r2SCAN+rVV10 run on wurtzite CdSe (P63mc), Mn on Cd's site finished: net atomic charge of Mn from Bader analysis, defect charge state 0 = 1.14 e